Calculated properties

1. Hf (0001) deposited on hexagonal GaN (0001)B, coincidence cell 3: r2SCAN+rVV10 (remark: this method failed a lab check: work of separation) W<sub>sep</sub> 5.07 J/m²
2. Ag<sub>2</sub>F (10-10) deposited on ZrSiO<sub>4</sub> (110): r2SCAN+rVV10 (remark: this method failed a lab check: work of separation) W<sub>sep</sub> 1.22 J/m²
3. Pt (110) deposited on Ag<sub>2</sub>GeO<sub>3</sub> (001): r2SCAN+rVV10 (remark: this method failed a lab check: work of separation) W<sub>sep</sub> 2.34 J/m²
4. Ir<sub>2</sub>Si (010) deposited on SrO (100): r2SCAN+rVV10 (remark: this method failed a lab check: work of separation) W<sub>sep</sub> 1.35 J/m²